{"formula": "Al5GeP4", "sg": "No. 119", "xc": "DFT (PBEsol)", "formation enthalpy [eV/atom]": -0.40}
{"formula": "TaMgLaSrO6", "sg": "No. 7", "xc": "r2SCAN meta-GGA", "formation enthalpy [eV/atom]": -3.40}
{"formula": "Hf4RbCl5", "sg": "No. 13", "xc": "r²SCAN+rVV10", "formation enthalpy [eV/atom]": -1.64}
{"formula": "Hf5Y6N9", "sg": "No. 160", "xc": "r2SCAN meta-GGA", "formation enthalpy [eV/atom]": -1.76}
{"formula": "BS", "sg": "No. 190", "xc": "r²SCAN+D4", "formation enthalpy [eV/atom]": -0.47}
{"formula": "Hf3N4", "sg": "No. 166", "xc": "r2SCAN meta-GGA", "formation enthalpy [eV/atom]": -1.81}
{"formula": "K2ZnN4", "sg": "No. 12", "xc": "r²SCAN+rVV10", "formation enthalpy [eV/atom]": -0.13}
{"formula": "Cu3Pd12SnS7", "sg": "R3m", "xc": "r²SCANh", "formation enthalpy [eV/atom]": -0.35}
{"formula": "CsPa3O2N4", "sg": "P-3m1", "xc": "r2SCAN meta-GGA", "formation enthalpy [eV/atom]": -2.31}
{"formula": "Mg3Ba2F10", "sg": "No. 12", "xc": "r2SCAN meta-GGA", "formation enthalpy [eV/atom]": -3.99}
{"formula": "Zr2Se3", "sg": "No. 12", "xc": "r2SCAN meta-GGA", "formation enthalpy [eV/atom]": -1.58}
{"formula": "Ga2PtSc", "sg": "No. 63", "xc": "r2SCAN meta-GGA", "formation enthalpy [eV/atom]": -0.95}
{"formula": "TiLi2Cl6", "sg": "No. 148", "xc": "r²SCAN+rVV10", "formation enthalpy [eV/atom]": -2.00}
{"formula": "Ga4Ru3Mn", "sg": "No. 166", "xc": "r2SCAN meta-GGA", "formation enthalpy [eV/atom]": -0.37}
{"formula": "Sc3Ti2Ge3", "sg": "Pnma", "xc": "r2SCAN meta-GGA", "formation enthalpy [eV/atom]": -0.74}
{"formula": "SnMg7Ag16Ge8Se32", "sg": "No. 81", "xc": "HSEsol", "formation enthalpy [eV/atom]": -0.51}
{"formula": "WTl2O4", "sg": "No. 70", "xc": "r²SCAN+rVV10", "formation enthalpy [eV/atom]": -1.74, "experiment": "WTl2O4 (phase not stated): formation enthalpy -1159 kJ/mol (298 K)"}
{"formula": "Ti5Ni3GeO15", "sg": "No. 4", "xc": "r²SCAN+U", "formation enthalpy [eV/atom]": -2.57}
{"formula": "BeF2", "sg": "No. 2", "xc": "r²SCAN+rVV10", "formation enthalpy [eV/atom]": -3.50, "experiment": "BeF2 (phase not stated): formation enthalpy -1011.7 kJ/mol (298 K)"}
{"formula": "InAs3O9", "sg": "R-3m", "xc": "r²SCAN+rVV10", "formation enthalpy [eV/atom]": -1.46}
{"formula": "Hf2TiO6", "sg": "C2/c", "xc": "r²SCAN+U", "formation enthalpy [eV/atom]": -3.65}
{"formula": "Nb4S9", "sg": "R3m", "xc": "r²SCAN+rVV10", "formation enthalpy [eV/atom]": -1.03}
{"formula": "Co2C", "sg": "No. 58", "xc": "r2SCAN meta-GGA", "formation enthalpy [eV/atom]": 0.25, "experiment": "formation enthalpy 16.7 kJ/mol (298 K)"}
{"formula": "LaSr2N2", "sg": "No. 166", "xc": "r²SCAN+rVV10", "formation enthalpy [eV/atom]": -1.06}